Simulation summary

## dissociation of adsorbed NHNH into 2 adsorbed NH on Rh(211)
non-spin-polarized r2SCAN+rVV10//rev-vdW-DF2 results
remark: the same calculation in rev-vdW-DF2 missed its lab check; these minima needn't be the lowest
forward Eb with the local minimum just ahead of the TS on the path as initial state: 0.478 eV
reverse barrier from the local minimum just after the transition state: 1.328 eV